Formula	Case	Method	Remark	Result
thermal ALD of CuAl on Al/Cu-terminated η2-CuAl(001) (axes b < c < a) from Cu(P(CH3)3)Cp, then AlH(CH3)2	doses: 10 Pa for 2 s then 100 Pa for 10 s, with 5 s purges	a mean-field microkinetic model on r2SCAN+rVV10//rev-vdW-DF2 (worse than guessing on published processes)	this model missed its lab check; the precursor already loosens a ligand as it lands; the model has no sink for the precursor's carbon, so any that stays limits growth; the cycles deposit an excess of the co-reactant's metal, off the film's composition, with solid C favoured; the amount may depend on the film's assumed reach; the co-reactant alone keeps depositing its own metal	net Al loading per cycle at T = 200 °C 310 atoms/nm²; net Cu loading per cycle at T = 200 °C 24 atoms/nm²; net Al loading per cycle at T = 300 °C 37000 atoms/nm²; net Cu loading per cycle at T = 300 °C 26 atoms/nm²
thermal ALD of CuAl2 on Al-terminated θ-CuAl2(001) from Cu(hfac)(cod), then AlCl3, then H2	doses: 10 Pa for 2 s then 100 Pa for 10 s then 100 Pa for 10 s, with 5 s purges, cod: 1,5-cyclooctadiene, hfac: hexafluoroacetylacetonate	a mean-field microkinetic model on rev-vdW-DF2 (worse than guessing on published processes)	this model missed its lab check; the precursor already loosens a ligand as it lands; the model has no sink for the precursor's carbon, so any that stays limits growth; saturation is unsure, as dense layers rebuild the surface; no growth of CuAl2, with solid Al2O3 favoured; that may be false, as this functional puts deposition too far uphill	net Al loading per cycle at T = 200 °C -0.0093 atoms/nm²; net Cu loading per cycle at T = 200 °C 0.00 atoms/nm²
thermal ALD of Ni2Al3 on Al-terminated Ni2Al3(10-11) from Ni(EtCp)2, then AlI3, then H2	doses: 10 Pa for 2 s then 100 Pa for 10 s then 100 Pa for 10 s, with 5 s purges	a mean-field microkinetic model on r2SCAN+rVV10//rev-vdW-DF2 (worse than guessing on published processes)	this model missed its lab check; the model has no sink for the precursor's carbon, so any that stays limits growth; no growth of Ni2Al3; that may be false, as this functional puts deposition too far uphill	net Al loading per cycle at T = 100 °C 0.00 atoms/nm²; net Ni loading per cycle at T = 100 °C 0.00 atoms/nm²
thermal ALD of ZrAl3 on Al-terminated D023-ZrAl3(110) from ZrF4, then Al(N(CH3)2)3, then H2	doses: 10 Pa for 2 s then 100 Pa for 10 s then 100 Pa for 10 s, with 5 s purges	a mean-field microkinetic model on optB88-vdW//rev-vdW-DF2 (worse than guessing on published processes)	this model missed its lab check; saturation is unsure, as dense layers rebuild the surface; no growth of ZrAl3, with solid ZrN favoured; that may be false, as this functional puts deposition too far uphill	net Al loading per cycle at T = 100 °C 0.00 atoms/nm²; net Zr loading per cycle at T = 100 °C 0.00 atoms/nm²
thermal ALD cycle Co(CO)3(NO) → purge → Al(C2H5)3 → purge for CoAl on the Al/Co-terminated (110) surface of CoAl	doses: 10 Pa for 2 s then 100 Pa for 10 s, with 5 s purges	a mean-field microkinetic model on r2SCAN+rVV10//rev-vdW-DF2 (worse than guessing on published processes)	this model missed its lab check; growth from the precursor alone may be false; the model has no sink for the precursor's carbon, so any that stays limits growth; saturation is unsure, as dense layers rebuild the surface; the slab's lower magnetic state isn't used; no growth of CoAl, with solid AlN favoured; that may be false, as this functional puts deposition too far uphill; the co-reactant alone keeps depositing its own metal	net Al loading per cycle at T = 300 °C 0.0099 atoms/nm²
thermal ALD of NiAl on Al-terminated NiAl(100) using Ni(CO)4 and then Al(C2H5)3	doses: 10 Pa for 2 s then 100 Pa for 10 s, with 5 s purges	a mean-field microkinetic model on rev-vdW-DF2 (worse than guessing on published processes)	this model missed its lab check; growth from the precursor alone may be false; the model has no sink for the precursor's carbon, so any that stays limits growth; saturation is unsure, as dense layers rebuild the surface; unlimited, CVD-like growth from an endless supply of gas, off the film's composition, with solid C favoured; the co-reactant alone keeps depositing its own metal	net Al loading per cycle at T = 200 °C 160 atoms/nm²; net Ni loading per cycle at T = 200 °C 32 atoms/nm²
thermal ALD of Al3Sc on Al/Sc-terminated Al3Sc(111) from ScCp2Cl, then Al(CH3)3	doses: 10 Pa for 2 s then 100 Pa for 10 s, with 5 s purges	a mean-field microkinetic model on r2SCAN+rVV10//rev-vdW-DF2 (worse than guessing on published processes)	this model missed its lab check; the model has no sink for the precursor's carbon, so any that stays limits growth; no growth of Al3Sc, with solid C favoured; that may be false, as this functional puts deposition too far uphill; the co-reactant alone keeps depositing its own metal; not yet steady	net Al loading per cycle at T = 400 °C 0.95 atoms/nm²
thermal ALD of RuAl on Al-terminated RuAl(100) from Ru(EtCp)2, then Al(C2H5)3	doses: 10 Pa for 2 s then 100 Pa for 10 s, with 5 s purges	a mean-field microkinetic model on optB88-vdW//rev-vdW-DF2 (worse than guessing on published processes)	this model missed its lab check; depends on steps whose barriers are unknown; the model has no sink for the precursor's carbon, so any that stays limits growth; the cycles deposit an excess of the co-reactant's metal, with solid Al4C3 favoured; the co-reactant alone keeps depositing its own metal	net Al loading per cycle at T = 400 °C 300000 atoms/nm²; net Ru loading per cycle at T = 400 °C 0.00 atoms/nm²